Calculated properties

| formula | system | method | remark | ¹³C isotropic hyperfine parameter a_iso [MHz] | dipolar part of the ¹³C hyperfine interaction, (A∥ − A_iso)/2 [MHz] |
|---|---|---|---|---|---|
| 4H-SiC | native C interstitial (C_i), 4H polytype, charge -1, spin 1/2, about Cs symmetry, nucleus: C with 1 C at 1.43 Å and 2 Si at 1.78 Å, with the most spin | r2SCAN on HSE06 geometries | in a test radical the isotropic part was over 25% off the all-electron value | 102 | 60.6 |